Calculated properties

F dopant at the O site of amorphous Ga-Zn-O with cation ratio Ga:Zn = 1:2, at an O site originally bonded to Zn at 1.96 Å, Zn at 1.97 Å, Zn at 1.99 Å, Zn at 2.00 Å | DD-PBE0 (remark: a learned potential made the glass; not checked against measurements; one site in one model) | reaction energy ΔE for V_O (charge 0) + ½F2 → filled site (charge +1) with EF at the conduction band minimum (negative if favourable): -3.70 eV | reaction energy ΔE for V_O (charge +2) + ½F2 → filled site (charge +1) with EF at the conduction band minimum (negative if favourable): -5.52 eV
fluorine incorporated in place of oxygen in the amorphous InGaZnO4 network, at an O site originally bonded to Ga at 1.86 Å, Zn at 1.97 Å, In at 2.21 Å | DD-PBE0 (remark: a learned potential made the glass; not checked against measurements; one site in one model) | reaction energy ΔE for V_O (charge 0) + ½F2 → filled site (charge +1) with EF at the conduction band minimum (negative if favourable): -4.21 eV | reaction energy ΔE for V_O (charge +2) + ½F2 → filled site (charge +1) with EF at the conduction band minimum (negative if favourable): -5.16 eV
N dopant at the O site of amorphous Ga-Zn-O with cation ratio Ga:Zn = 1:5, at an O site originally bonded to Zn at 1.90 Å, Zn at 1.95 Å, Zn at 1.99 Å, Zn at 2.06 Å | HSE06 (relaxed in HSE06) (remark: a learned potential made the glass; not checked against measurements, and a related check on crystals missed; one site in one model) | reaction energy ΔE for V_O (charge 0) + ½N2 → filled site (charge -1) with EF at the conduction band minimum (negative if favourable): -0.13 eV | reaction energy ΔE for V_O (charge +2) + ½N2 → filled site (charge -1) with EF at the conduction band minimum (negative if favourable): -0.76 eV
nitrogen substituting for oxygen in amorphous indium gallium zinc oxide (In:Ga:Zn = 1:4:1), at an O site originally bonded to Ga at 1.83 Å, Ga at 1.92 Å, Ga at 2.15 Å | HISS (remark: a learned potential made the glass; not checked against measurements, and a related check on crystals missed; one site in one model) | reaction energy ΔE for V_O (charge 0) + ½N2 → filled site (charge -1) with EF at the conduction band minimum (negative if favourable): -1.04 eV | reaction energy ΔE for V_O (charge +2) + ½N2 → filled site (charge -1) with EF at the conduction band minimum (negative if favourable): -2.12 eV